First-principles data

Rb₃AgNa₂Li₂Te₄ (space group Fmm2, orthorhombic)
functional: r2SCAN meta-GGA
hole effective mass m_h* harmonically averaged over directions: 0.711 m_0

LaAgGa (space group P63/mmc)
functional: HSE06 hybrid DFT
remark: without LO-TO splitting
maximum zone-center phonon frequency (no LO-TO splitting): 168 1/cm

Hf₅Fe₄Ge (hafnium iron germanide) (space group P4/mmm, tetragonal)
functional: HISS
computed VBM–CBM gap: 0.0 eV

Hf₂ZrCo₄Ge₂Si₂ (space group Immm, orthorhombic)
functional: HSE06 hybrid DFT
DOS within ~0.4 eV of E_F: 0.352 states/eV per atom

intermetallic FeCo₂Ga₃ (space group P4/mmm, tetragonal)
functional: r2SCAN meta-GGA
remark: doubtful: it relaxed to a cell whose proportions differ from the given one's by over 8%
formation energy per atom: -0.1 eV atom⁻¹

intermetallic VFe₂Pt₂ (space group C2/m, monoclinic)
functional: PET-OMat-S (machine-learned potential)
formation energy per atom: -0.3 eV atom⁻¹

intermetallic Fe₂Ga₃ (space group P3̄m1, trigonal)
functional: MACE-MPA-0 (machine-learned potential)
remark: without LO-TO splitting
maximum zone-center phonon frequency (no LO-TO splitting): 278 1/cm

LiBa₄Nb₃O₁₂ (lithium barium niobium oxide) (space group Im3̄m, cubic)
functional: r2SCAN meta-GGA
optical absorption threshold at 10 per micron: 3.295 eV
optical reflectivity at a wavelength of 589 nm: 16.61 %
refractive index n (λ = 589 nm): 2.376
imaginary refractive index (589 nm): 0.000
refractive index n (λ = 193 nm): 1.637
imaginary refractive index (193 nm): 0.591

A15 Cr₃Ru (space group Pm3̄n, cubic)
functional: GGA-PBEsol
crystal density: 8.935 g/cm^3
mean nearest-neighbour distance: 2.353 Å
cell parameter a: 4.572 Å
mean Ru-site bond distance (CN = 12): 2.556 Å
experimental value: a = 4.683 Å (Cr3Si type, cast)

intermetallic TiTaMn₄ (space group F4̄3m, cubic)
functional: SevenNet-0 (machine-learned potential)
remark: without LO-TO splitting
maximum zone-center phonon frequency (no LO-TO splitting): 286 1/cm

intermetallic Pd₂CuIn (space group P4/mmm, tetragonal)
functional: DFT-LDA
remark: doubtful
average Fermi velocity: 6.023 10⁵ m/s

KAg₃F₆ (potassium silver fluoride) (space group Cmmm, orthorhombic)
functional: DFT-LDA
formation energy per atom: -1.6 eV atom⁻¹

CdMnSSe (space group Pmm2, orthorhombic), ferromagnetic order
functional: SCAN+rVV10
magnetization M: 1.2 μB/atom

Pt₂Zn₄InSi (platinum zinc indium silicide) (space group P6̄m2, hexagonal)
functional: GGA-PBEsol
formation energy per atom: -0.3 eV atom⁻¹

LaAg₃Sb₂ (lanthanum silver antimonide) (space group P3̄m1, trigonal)
functional: SevenNet-0 (machine-learned potential)
formation energy per atom: -0.4 eV atom⁻¹

ordered Sc₀.₂₅Al₀.₇₅N (space group R3m, rhombohedral), keeping the GaAl₃N₄ lattice
functional: PET-OMat-S (machine-learned potential)
stiffness matrix element C44: 44.70 GPa
ν_VRH: 0.340
speed of sound (longitudinal, polycrystalline): 9.596 km s⁻¹
transverse wave speed c_T in a polycrystalline solid: 4.727 km s⁻¹
Debye temperature (elastic): 712.1 K

intermetallic Mg₃Pt₃Zn₂ (space group Immm, orthorhombic)
functional: r2SCAN meta-GGA
formation energy per atom: -0.7 eV atom⁻¹

ordered SrMg₀.₂₅Zn₀.₇₅ (space group Cmmm, orthorhombic)
functional: GGA-PBEsol
DOS within ~0.4 eV of E_F: 0.740 states/eV per atom
energy relative to the ordered P4/mmm structure: -12.21 meV atom⁻¹

Ba₂MnNbO₆ (barium manganese niobium oxide) (space group Fm3̄m, cubic), ferromagnetic order
functional: r2SCAN meta-GGA
cell parameter a: 8.101 Å
crystal density: 6.478 g/cm^3
mean nearest-neighbour distance: 2.178 Å

MgMn₂Hg₂Te₅ (magnesium manganese mercury telluride) (space group Cm, monoclinic)
functional: PET-OMat-S (machine-learned potential)
G_Hill: 11.92 GPa
Young's modulus (Voigt–Reuss–Hill average): 32.17 GPa
ν_VRH: 0.349
speed of sound (longitudinal, polycrystalline): 3.005 km s⁻¹
transverse wave speed c_T in a polycrystalline solid: 1.446 km s⁻¹
Debye temperature (elastic): 149.2 K

ordered Si₀.₁₂₅Ge₀.₈₇₅ (space group P4̄m2, tetragonal), -3% axial strain in the [001] direction
functional: HSE06 hybrid DFT
computed VBM–CBM gap: 0.5 eV

BaYPdNiO5 (space group P4mm), at 2.5 GPa
functional: SOGGA
computed VBM–CBM gap: 0.0 eV

ordered MoSSe₀.₅Te₀.₅, 2D form, biaxial in-plane strain ε = +0.8%
functional: HSE12s
electron band mass: 0.45 m_0

Sr₃Pb₂O₇ (strontium lead oxide) (space group Cmcm, orthorhombic)
functional: r2SCAN meta-GGA
hole effective mass m_h* harmonically averaged over directions: 0.743 m_0